First-principles data

H2 on Ru(10-11) / rev-vdW-DF2 (remark: some starts fell apart, so it may be short-lived) / shortest bond from adsorbate H to surface Ru: 1.76 Å / H-H bond length within the adsorbate: 0.90 Å